{"formula": "SmAlO3", "sg": "Pnma", "xc": "r2SCAN", "44 component of the elastic stiffness tensor in Voigt notation [GPa]": 151, "55 component of the elastic stiffness tensor in Voigt notation [GPa]": 103, "66 component of the elastic stiffness tensor in Voigt notation [GPa]": 151}
{"formula": "CeMg2Ag4", "sg": "I4/mmm", "xc": "r2SCAN", "theoretical E_g [eV]": 0.0}